| crystal | system | theory | remark | result |
|---|---|---|---|---|
| (100)-oriented Si0.5Ge0.5 with a 2×1 surface whose dimer atoms each carry one F | etch step F2(g) → F (on a further Si) + F (on the site's neighbour Ge and a further Ge), with the surface's Ge-Ge parted (the first reaction of F2 near the Si-Ge back bond of (*Ge)2(*GeF)SiF), at a site with one Si that starts bonded to F at 1.59, Ge at 2.38, Ge at 2.39 and Ge at 2.46 Å, 1.22 nm² cell | RPBE//r2SCAN+rVV10 | r2SCAN+rVV10 missed its lab check on barriers; another bond may react more easily; one random arrangement of the alloy | ΔE‡ relative to the adsorbed reactants 0.08 eV; TS energy relative to isolated reactants 0.33 eV; backward barrier 4.83 eV; overall activation energy (maximum energy increase from any state to any subsequent state) 0.33 eV |
| α-cristobalite SiO2(101) surface with 4.9 single silanol groups/nm² | reaction O-Zr(NMe2)3* + H2 → O-ZrH(NMe2)2* + HNMe2 (co-reactant's ligand exchange; following O-H* + Zr(NMe2)4 → O-Zr(NMe2)3* + HNMe2; the grafted Zr is bonded to one O and one OH of the surface), 1.63 nm² cell | r2SCAN+rVV10 | this method missed its lab check on barriers; the starting surface has a lower form | barrier height ΔE‡ referenced to the adsorbed reactant state 0.84 eV; TS energy relative to isolated reactants 0.75 eV; backward activation energy from the adsorbed product complex 0.41 eV; overall activation energy (maximum energy increase from any state to any later state, including desorption) 1.36 eV |
| germanium (100)-(2×1) surface whose dimers each carry one OH and one H, with OH always on the same side of the row | etch step (*Ge)2(*GeH)Ge(OH) + HCl(g) → (*Ge)2(*GeH)GeCl + H2O(g) (HCl replacing OH), at the Ge that starts bonded to O at 1.80, Ge at 2.44, Ge at 2.45 and Ge at 2.52 Å, whose 1.80 Å bond breaks, 1.28 nm² cell | RPBE//r2SCAN+rVV10 | r2SCAN+rVV10 missed its lab check on barriers; a higher saddle may lie on the way; a proton is already shared or passed in the adsorbed state; the saddle covers only a later part of the step | ΔE‡ relative to the adsorbed reactants 0.02 eV |
| OH-functionalized amorphous Ta2O5 (4.7 groups/nm²) | reaction O-AlMe2* + H2O → O-AlMe(OH)* + CH4 (co-reactant's ligand exchange; following O-H* + AlMe3 → O-AlMe2* + CH4; the grafted Al is bonded to one O and one OH of the surface), 1.27 nm² cell | RPBE//r2SCAN+rVV10 | r2SCAN+rVV10 missed its lab check on barriers; a lower path may exist; one patch of a glass that a learned potential made | barrier height ΔE‡ referenced to the adsorbed reactant state 1.01 eV; TS energy relative to isolated reactants 0.72 eV; reverse barrier from an intermediate 2.07 eV |
| fluorinated ZnO(10-10) in the wurtzite structure, 11.9×10¹⁴ F/cm² | ligand transfer F* + CH3COCl → Cl* + CH3COF, which hands Cl to a top Zn atom (originally bonded to 4 F and 1 O), 1.34 nm² cell | rev-vdW-DF2//r2SCAN+rVV10 | r2SCAN+rVV10 missed its lab check on barriers; a higher saddle may lie on the way; other bonds change too; the barrier may be largely the molecule's release from another site; the surface is metastable, as it has a lower form | intrinsic barrier from the adsorbed state 0.48 eV |
| hydroxylated rutile SnO2(110), with 4.7 terminal OH and 4.7 bridging OH per nm² | reaction O-InMe(dmp)* + H2O → O-In(OH)(dmp)* + CH4 (co-reactant's ligand exchange; following O-H* + InMe2(dmp) → O-InMe(dmp)* + CH4; the grafted In is bonded to two OH of the surface; dmp = 3-dimethylaminopropyl), 1.29 nm² cell | HSE06-D3(BJ)//r2SCAN+rVV10 | r2SCAN+rVV10 missed its lab check on barriers; a higher saddle may lie on the way; a lower path may exist; sensitive to the slab's thickness | forward reaction barrier from the adsorbed state 1.68 eV; ETS relative to separated reactants 0.98 eV; backward barrier from the adsorbed products 2.05 eV |
| monoclinic HfO2(-111) hydroxylated to 2.3 terminal OH/nm² and 2.3 bridging OH/nm² | reaction O-AlMe2* + H2O → O-AlMe(OH)* + CH4 (co-reactant's ligand exchange; following O-H* + AlMe3 → O-AlMe2* + CH4; the grafted Al is bonded to one O and one OH of the surface), 1.31 nm² cell | r2SCAN+rVV10 | this method missed its lab check on barriers; a higher saddle may lie on the way; the barrier may be largely the molecule's release from another site | barrier height ΔE‡ referenced to the adsorbed reactant state 0.99 eV; TS energy relative to isolated reactants -0.46 eV; backward activation energy from the adsorbed product complex 2.18 eV |
| AlN(10-10) slab whose top Al atoms each carry one NH2 and whose top N atoms each carry one H | reaction N-AlMeCl* + NH2 → N-AlMe(NH2)* + Cl (ligand's substitution by a radical; following N-H* + AlMe2Cl → N-AlMeCl* + CH4; the grafted Al is bonded to one N and one NH2 of the surface), 0.93 nm² cell | rev-vdW-DF2//r2SCAN+rVV10 | not checked against measurements | barrier height ΔE‡ referenced to the adsorbed reactant state 0.39 eV; TS energy relative to isolated reactants 0.18 eV; backward activation energy from the adsorbed product complex 0.97 eV; overall activation energy (maximum energy increase from any state to any later state, including desorption) 1.50 eV |
| amorphous-phase La2Si2O7 | reaction Si-O + HF → Si-F + H-O of one molecule with one Si-O bond, at the bond with the lowest transition state found | rev-vdW-DF2 on r2SCAN+rVV10 geometries | barely checked against measurements; a learned potential made the glass; probably about 0.2 eV too low, to judge by coupled cluster on molecules; the search is unsure in glasses with a metal; the molecule may have easier ways to react; the attacked bond doesn't fully break; includes the molecule's move from another atom, where it may react more easily | reaction barrier measured from the molecule's most stable state beside the bond 0.01 eV |
| OH-functionalized amorphous InGaZnO4 (6.9 groups/nm²) | reaction O-H* + O-TiCl3* → (O)2TiCl2* + HCl (later ligand exchange; following O-H* + TiCl4 → O-TiCl3* + HCl; the grafted Ti is bonded to one O and one OH of the surface), 1.16 nm² cell | HSE06-D3(BJ)//r2SCAN+rVV10 | r2SCAN+rVV10 missed its lab check on barriers; one patch of a glass that a learned potential made | energy barrier 0.58 eV; backward activation energy from the adsorbed product complex 0.23 eV; overall activation energy (maximum energy increase from any state to any later state, including desorption) 0.77 eV |
| bare zinc-blende ZnS(110) | etch step (*F)(*S)(*SH)ZnF → the surface without it + ZnF2(g) (ZnF2 leaving; once the site has reacted with 2 HF), 1.22 nm² cell | HSE06-D3(BJ)//r2SCAN+rVV10 | not checked against measurements; no saddle was found | activation energy Ea 1.63 eV |
| clean InAs(001)-β2(2×4) | reaction AsH2C(CH3)3(g) → AsHC(CH3)3* + H* (dissociative adsorption; AsHC(CH3)3 goes to the In atom and H to the As atom) at a threefold atom at the trench's edge and the dimer atom that it bears (bare In and bare As), 2.96 nm² cell | RPBE//r2SCAN+rVV10 | r2SCAN+rVV10 missed its lab check on barriers | forward reaction barrier from the adsorbed state 0.87 eV; ETS relative to separated reactants 0.84 eV; reverse activation barrier Ea(rev) 0.71 eV |
| GaF3(01-12) at its fivefold site | ligand transfer F* + SiCl4 → Cl* + SiFCl3, which hands Cl to a top Ga atom (originally bonded to 5 F; already with 1 Cl in place of as many F), 2.01 nm² cell | ωB97M-V//r2SCAN+rVV10 | r2SCAN+rVV10 missed its lab check on barriers; a higher saddle may lie on the way; other bonds change too; the saddle covers only a later part of the step | reaction barrier with respect to the path's starting point 0.00 eV; transition state energy with respect to the separated reactants -0.76 eV |
| bare Pt(111) | reaction Ni(CO)4 → Ni(CO)3* + CO* (dissociative adsorption), 1.07 nm² cell | RPBE//r2SCAN+rVV10 | r2SCAN+rVV10 missed its lab check on barriers; its electronic state is in doubt | forward reaction barrier from the adsorbed state 0.03 eV; ETS relative to separated reactants -1.16 eV; reverse activation barrier Ea(rev) 0.37 eV |
| hydrogenated amorphous Si network (H12Si108) in which 10% of the atoms are H | reaction Si-H + H2S → Si-SH + H2 of one molecule with one Si-H bond, at one 1.5 Å bond picked for a low transition state, with the attacked Si bonded to 1 H and 3 Si, and the leaving H to 1 Si | PBE0-D3(BJ) on r2SCAN+rVV10 geometries | barely checked against measurements; a learned potential made the glass; other bonds change too; probably about 0.2 eV too low, to judge by coupled cluster on molecules; the highest of 3 saddles; includes the molecule's move from another atom, where it may react more easily; a higher saddle may lie on the way; the gap nearly closes, so one determinant may be unreliable | reaction barrier measured from the molecule's most stable state beside the bond 1.22 eV |
| amorphous-phase Y2O3 | reaction Y-O + NH3 → Y-NH2 + H-O of one molecule with one Y-O bond, at one 2.12 Å bond picked for a low transition state, with the attacked Y bonded to 5 O, and the leaving O to 4 Y at angles of 96°, 98° and 160° to the bond | r2SCAN on r2SCAN+rVV10 geometries | barely checked against measurements; a learned potential made the glass; other bonds change too; probably about 0.2 eV too low, to judge by coupled cluster on molecules; the search is unsure in glasses with a metal; next to no barrier is left with zero-point energy; the attacked bond doesn't fully break | reaction barrier measured from the molecule's most stable state beside the bond 0.10 eV |
| Ru(10-10) with 1.1 Cl per nm² on its terrace | etch step *RuCl3 + *Cl → RuCl4(g) (the Ru is an adatom, and takes Cl from the terrace), 0.92 nm² cell | r2SCAN+rVV10 | not checked against measurements; r2SCAN+rVV10's magnetism here may be an artefact | activation energy Ea 0.54 eV |
| amorphous Si3N4 substrate covered with NH2 at 4.3 per nm² and NH at 4.3 per nm² | etch step (*N)Si(OH)3 + H2O(g) → *NH + Si(OH)4(g) (H2O breaking the last Si-N back bond; once the site has reacted with 2 H2O), at the Si that starts bonded to O at 1.63, O at 1.64, O at 1.64 and N at 1.71 Å, whose 1.71 Å bond breaks, 1.16 nm² cell | HSE06-D3(BJ)//r2SCAN+rVV10 | r2SCAN+rVV10 missed its lab check on barriers; its edge-sharing tetrahedra may be unusually reactive; one patch of a glass that a learned potential made; one site of one small amorphous model; the surface is metastable, as it has a lower form | ΔE‡ relative to the adsorbed reactants 1.67 eV; TS energy relative to isolated reactants 1.06 eV; backward barrier from the surface-bound products 1.08 eV |
| H-terminated Si(110) (one H per surface Si atom) | etch step (*Si)(*SiH)2Si• + CF4(g) → (*Si)(*SiH)2SiF + CF3(g) (the dangling bond taking F from CF4), 1.25 nm² cell | rev-vdW-DF2//r2SCAN+rVV10 | r2SCAN+rVV10 missed its lab check on barriers; semilocal DFT tends to lower or remove radicals' barriers | ΔE‡ relative to the adsorbed reactants 1.04 eV; TS energy relative to isolated reactants 0.91 eV; backward barrier from the surface-bound products 1.32 eV; overall activation energy (maximum energy rise from any state to any later state, desorption included) 1.04 eV |
| clean GaAs(111)A-(2×2) surface | reaction Zn(CH3)2(g) → ZnCH3* + CH3* (dissociative adsorption; ZnCH3 goes to the As atom and CH3 to the Ga atom) at two bonded surface atoms (bare Ga and bare As), 1.66 nm² cell | rev-vdW-DF2//r2SCAN+rVV10 | r2SCAN+rVV10 missed its lab check on barriers; a lower path may exist | forward reaction barrier from the adsorbed state 0.29 eV; ETS relative to separated reactants -0.05 eV; reverse activation barrier Ea(rev) 1.15 eV; overall activation energy, largest rise from any state to a later one 0.29 eV |
| bare a-Al2O3 | etch step *OH + *OH → *O + H2O(g) (H2O forming from OH and a neighbouring OH; once the site has reacted with 2 HF), at a site with one O that starts bonded to H at 0.97, Al at 1.86 and Al at 1.87 Å, whose 0.97 Å bond breaks, 1.11 nm² cell | r2SCAN+rVV10 | not checked against measurements; one patch of a glass that a learned potential made; the initial surface may have a lower form | activation barrier 1.51 eV; backward barrier from the surface-bound products 0.24 eV |
| (100) surface of LiF | ligand transfer F* + AlF(CH3)2 → CH3* + AlF2(CH3), which hands CH3 to a top Li atom (originally bonded to 5 F), 1.18 nm² cell | RPBE//r2SCAN+rVV10 | r2SCAN+rVV10 missed its lab check on barriers; no saddle was found | intrinsic barrier from the adsorbed state 2.29 eV |
| bare MgO(100) surface | ligand transfer O* + WOF4 → O-WOF3* + F*, which hands F to a top Mg atom (originally bonded to 5 O), 1.41 nm² cell | ωB97M-V//r2SCAN+rVV10 | not checked against measurements; a higher saddle may lie on the way; the saddle may be that of another motion | intrinsic barrier from the adsorbed state 2.50 eV; transition state energy with respect to the separated reactants -0.33 eV; barrier height for the reverse reaction 0.05 eV |
| bare tetragonal W2N(001), of the β-Mo2N type | etch step XeF2(g) → F (on 1 W) + XeF (near the surface, with no covalent bond to it) (XeF2 breaking its Xe-F bond), 1.46 nm² cell | r2SCAN+rVV10 | not checked against measurements; no saddle was found; the surface is metastable, as it has a lower form | reaction barrier with respect to the path's starting point 0.00 eV |